Task: estimate the DFT-r2SCAN result for 9R-BaSiO$_{3}$ (ε$_{biax}$ = -1.5% in the (0001) plane).
Answer: hole mass (harmonic mean over directions) 2.052 m_e and mean in-plane stress, positive in tension -5.958 GPa

Task: estimate the TPSS result for K$_{5}$H$_{4}$Cl (R-3m) (remark: doubtful).
Answer: hole mass (harmonic mean over directions) 3.436 m_e

Q: What does r²SCAN+rVV10 give for SrHfPb$_{2}$O$_{6}$ (F-43m) (remark: doubtful)?
A: The hole mass (harmonic mean over directions) is 1.483 m_e.

Q: What does DFT (LDA) give for Cs$_{2}$LiNF$_{6}$ (Fm-3m) (pressurized to 3 GPa) (remark: doubtful)?
A: The hole mass (harmonic mean over directions) is 4.029 m_e.

Q: What does EV93 give for Sc$_{3}$Y$_{2}$Ga$_{2}$N$_{7}$ (R3m) (biaxially strained by +2.4% in the (0001) plane, cell otherwise fixed)?
A: The hole mass (harmonic mean over directions) is 0.528 m_e.

Task: estimate the DFT-PBEsol result for InNbO$_{4}$ (P2/c) ([100] axis strained uniaxially by -0.8%) (remark: doubtful).
Answer: hole mass (harmonic mean over directions) 1.967 m_e

Task: estimate the DFT-r2SCAN result for Mg2AuInS4 (I-42m) (+3% biaxial strain in the (001) plane).
Answer: hole mass (harmonic mean over directions) 2.698 m_e, energy relative to the unstrained cell 6.520 meV/atom and mean in-plane stress, positive in tension 1.484 GPa

Task: estimate the r²SCAN+D3(BJ) result for C$_{6}$H$_{5}$BrN$_{2}$ (P-1) (remark: doubtful).
Answer: hole mass (harmonic mean over directions) 3.906 m_e

Q: What does DFT-PBEsol give for ScNbO4 (Cmmm) (+1.6% uniaxial strain along [100])?
A: The hole mass (harmonic mean over directions) is 2.186 m_e, the energy relative to the unstrained cell is 3.737 meV/atom and the uniaxial stress, positive in tension is 6.686 GPa.

Q: What does r²SCAN+SOC give for Mg$_{3}$Cd$_{4}$Se$_{7}$ (R3m)?
A: The hole mass (harmonic mean over directions) is 0.363 m_e.

Q: What does DFT-PBEsol give for ordered Y$_{3}$Sc$_{0.5}$In$_{0.5}$N$_{4}$ (P2/m) (+1.6% axial strain along [100] at fixed cross-section)?
A: The hole mass (harmonic mean over directions) is 0.434 m_e, the energy relative to the unstrained cell is 3.381 meV/atom and the uniaxial stress, positive in tension is 5.056 GPa.

Task: estimate the DFT-PBEsol result for Mg$_{2}$AgGaTe$_{3}$Se (Cc).
Answer: hole mass (harmonic mean over directions) 0.216 m_e and energy relative to the Cm order with 67% unlike pairs 13.59 meV/atom

Q: What does DFT-PBEsol give for CsMnCl$_{3}$ (Pm-3m)?
A: The hole mass (harmonic mean over directions) is 1.049 m_e and the largest spin moment on one atom is 4.199 μB.

Task: estimate the DFT-PBEsol result for Rb$_{2}$CdGeSe$_{4}$ (I-4) (+3% [100]/[001] shear strain).
Answer: hole mass (harmonic mean over directions) 0.644 m_e, energy relative to the unstrained cell 0.778 meV/atom and shear stress 0.265 GPa

Task: estimate the DFT-PBEsol result for ScOF (Pmmn) (remark: doubtful).
Answer: hole mass (harmonic mean over directions) 1.453 m_e

Task: estimate the DFT-PBEsol result for SnBi$_{4}$S$_{7}$ (Cm) ([100] axis strained uniaxially by -3%) (remark: doubtful: the gap is so narrow that the bands may be inverted).
Answer: hole mass (harmonic mean over directions) 0.297 m_e